{"formula": "non-crystalline InGaZnO4 formed by cooling at 3 kelvin per picosecond", "case": "O atom (neighbours Zn at 2.13 Å (which has 4 O), In at 2.16 Å (5 O), In at 2.16 Å (4 O), In at 2.28 Å (5 O); 2.83 Å from the defect) at an O vacancy (charge +2; the missing O was bonded to 3 In; nearest metals In at 2.2 Å, In at 2.3 Å, In at 2.4 Å, Zn at 2.8 Å and Ga at 3.4 Å)", "xc": "HSE06 ΔSCF on r2SCAN geometries", "remark": "not checked against measurements; a learned potential made the glass; includes a lasting rearrangement of the glass; without the cell's charged background, about 0.2 eV higher per unit of positive charge", "O 1s core-level shift (CLS) from the mean O binding energy in the pristine film [eV]": 0.78}